DFT results

## H3SI [R3m]
r2SCAN+rVV10 results
convex hull distance ΔE_hull: 0.0 meV/atom
cohesive energy (E_coh): 2.45 eV/atom
volumetric mass density: 3.07 g/cm^3
SOC-corrected formation energy: -0.140 eV/atom

## orthorhombic Ga4PtPdSr2 [Amm2]
r²SCAN results
4d-projected local density of states at the Fermi level per eV per strontium atom: 0.39
4d-projected local density of states at the Fermi level per eV per palladium atom: 0.18
5d-projected local density of states at the Fermi level per eV per platinum atom: 0.24
4s-projected local density of states at the Fermi level per eV per gallium atom: 0.059
4p-projected local density of states at the Fermi level per eV per gallium atom: 0.46

## rhombohedral Zr8C4ON3 [R-3m]
r²SCAN results
O-site Vzz: -0.64 ×10²¹ V/m²
O-site field-gradient asymmetry parameter: 0.00
magnitude of the O quadrupole coupling constant: 0.393 MHz
highest zero-field quadrupole resonance frequency of the O nuclei: 0.118 MHz
N-site Vzz: -0.56 ×10²¹ V/m²
N-site field-gradient asymmetry parameter: 0.69

## monoclinic Nb2AuSe6 [C2/m]
r2SCAN+rVV10 results
DOS(EF) (with SOC): 0.34 per eV per atom

## Rh3B [Cmcm]
r²SCAN results
mean atoms-in-molecules (AIM) basin volume for Rh: 14.0 Å³
mean atoms-in-molecules (AIM) basin volume for B: 6.0 Å³

## tetragonal Sn4Ga3AgSr2 [P-4m2]
r²SCAN results
interband contribution to ε2 at 0.5 eV: 46
interband contribution to ε2 at 0.75 eV: 28
interband contribution to ε2 at 1 eV: 17
interband contribution to ε2 at 1.25 eV: 13
interband contribution to ε2 at 1.5 eV: 17
interband contribution to ε2 at 2 eV: 30

## Hf3Zr2Sn2 [C2/m]
r²SCAN results
DOS(EF) (with SOC): 0.73 per eV per atom

## tetragonal IrCaSr2O6 [I4/m]
HSE results
calculated Eg (direct): 2.02 eV